## adsorbed H atom on MnP-structured RhSi(011) (setting b < a < c) with Si termination and a precoverage of 6.3 Cl per nm², slab cell with a surface area of 1.58 nm²
optB88-vdW//rev-vdW-DF2 results
remark: the same calculation in rev-vdW-DF2 missed its lab check on clean surfaces
formation energy referenced to gas-phase H2: -0.31 eV
change in adsorption energy relative to the clean surface (positive = weaker binding): 0.00 eV

## amorphous oxide with a metal composition of In:Ga:Zn = 2:1:1, O atom (bonded to 1 In, 2 Ga and 1 Zn; 2.12 Å from the defect) at interstitial H (charge +1; as a hydroxyl; nearest metals In at 2.5 Å, In at 2.5 Å, Ga at 2.5 Å, Ga at 2.5 Å and In at 2.9 Å)
LAK on r2SCAN geometries results
remark: such values missed their lab check; a learned potential made the glass
¹⁷O quadrupole coupling C_Q (eQV_zz/h): 2.49 MHz

## hydroxylated alpha-phase Al2O3(0001) carrying 5.1 on-top OH and 5.1 bridging OH per nm², etch step *Al + *OH + HBr(g) → *Al-Br + H2O(g) (HBr turning OH into H2O), A_cell = 1.37 nm²
HSE06-D3(BJ)//r2SCAN+rVV10 results
remark: not checked against measurements; a better way to the gas may need less; other bonds change too
desorption energy of the gas-phase product: 0.90 eV

## ordered In0.5Al0.5P [P-4m2], Na in an interstitial position, under the most favourable growth conditions for the dopant, Δμ_Na = -0.6 eV relative to the elemental phase
r2SCAN with HSE06 band edges + a hydrogenic model with r2SCAN's band mass results
remark: a lower state may be missing; not checked against measurements
E_form at the VBM (q = 0): 2.28 eV

## ZrSi2 [Cmcm], Si migration by the vacancy mechanism, self-diffusion, axes c < a < b, rich limits set by the pure elements or spontaneous vacancies, ignoring other compounds
RPBE on r2SCAN geometries results
remark: the same calculation in r2SCAN missed its lab check; diffusion in real samples may be far faster
activation energy of diffusion with equilibrium vacancies, Zr-rich: 1.17 eV
activation energy of diffusion with equilibrium vacancies, Si-rich: 2.00 eV

## wurtzite GaN co-doped with Mg (16.7% of cation sites) and Zr (16.7% of cation sites), ε = -2% (biaxial), (0001) film, Ga32Mg8Zr8N48 SQS supercell, collective wurtzite-to-wurtzite inversion via the layered-hexagonal geometry
r2SCAN+rVV10 results
average anion displacement relative to the cations: 1.310 angstrom
path-averaged effective charge of an anion: -2.92 e

## W(110), with half a layer of O in threefold hollows (2×1), C atom (in C3H9Si; bonded to 3 H and Si; one of 3 alike) of the adsorbed product of the step SiMe3(NMe2) → SiMe3* + NMe2*, coverage 0.88 per nm²
RPBE ΔSCF on r2SCAN+rVV10 geometries results
remark: not checked against measurements; the product may have lower forms; the hole is probably overscreened in this small cell
core-level C 1s binding-energy shift (relative to C bonded to 3 H and Si in gaseous SiMe3(NMe2), after adding the adsorbate-free surface's work function): -0.28 eV

## NH3-promoted aqueous-phase hydrolysis of the Si-O linkage in the Si(OSiH3)(OH)F-OSiH3 cluster representing SiO2, 1 M etchant, 3 more waters treated explicitly, associative channel
ωB97M-V/SMD//B3LYP-D4 results
remark: this method missed its lab check; the change with temperature is unreliable
Gibbs free energy of activation ΔG‡ at 80 °C for the greatest climb from the reactants or any previously reached minimum: 60.3 kJ mol⁻¹
log10(k_Eyring/s⁻¹) per bond at 80 °C with 1 mol/L etchant: 3.9